First-principles data

r²SCAN gives NaGe6As6 in C2/m an ε2^inter(0.5 eV) of 16, an ε2^inter(0.75 eV) of 9.2, an ε2^inter(1 eV) of 4.6, an ε2^inter(1.25 eV) of 3.1, an ε2^inter(1.5 eV) of 3.2 and an ε2^inter(2 eV) of 5.1.

r²SCAN predicts that MgZr2O5 in Cmcm has a B0 of 154 GPa.

r2SCAN+U+rVV10 predicts that AgCl6K2V in No. 12 has an average QTAIM atomic volume of K of 21.4 Å^3, an average QTAIM atomic volume of Ag of 19.8 Å^3, an average QTAIM atomic volume of V of 9.3 Å^3 and an average QTAIM atomic volume of Cl of 29.7 Å^3.

HSE06 predicts that Ba3CrN3 in Cmcm has a largest magnitude of the magnetisation integrated over one Cr-centred atomic sphere of 0.71 Bohr magnetons.